With hybrid DFT (HSE06), we obtain for a (110) slab of Cr3Pd2 (about 8 Å thick) a density of electronic states g(E) within roughly 0.2 eV on either side of the Fermi level of 0.609 states/eV per atom.
Calculations on the (10-10) trigonal dihafnium nitride surface (P-3m1) (8.3 Å film) with DFT-PBEsol yield a density of electronic states g(E) within roughly 0.2 eV on either side of the Fermi level of 1.159 states/eV per atom.
Calculations on ScNbRuRh (F-43m) with DFT (r2SCAN) yield a density of electronic states g(E) within roughly 0.2 eV on either side of the Fermi level of 0.794 states/eV per atom and an average Fermi velocity of 3.298 10⁵ m/s.
Calculations on a (001) slab of vanadium tetraphosphide (about 8 Å thick) with MGGAC yield a density of electronic states g(E) within roughly 0.2 eV on either side of the Fermi level of 0.519 states/eV per atom.
Calculations on a (001) slab of Zr2ZnC (about 9 Å thick (on the ordered crystal's own axes), with Cd for the outermost Zn) with SG4 yield a density of electronic states g(E) within roughly 0.2 eV on either side of the Fermi level of 0.554 states/eV per atom.
With DFT (r2SCAN), we obtain for a (110) film of TiNbVIr (about 13 Å thick) a density of electronic states g(E) within roughly 0.2 eV on either side of the Fermi level of 0.803 states/eV per atom.
Calculations on the (1 0 0) tetragonal YScGa surface (P4/nmm) (10.6 Å film) with HSEsol yield a density of electronic states g(E) within roughly 0.2 eV on either side of the Fermi level of 0.984 states/eV per atom.
With HISS+SOC, we obtain for a (110) slab of SrLaAgIn (about 8 Å thick, with Zn for the outermost In) a density of electronic states g(E) within roughly 0.2 eV on either side of the Fermi level of 0.652 states/eV per atom.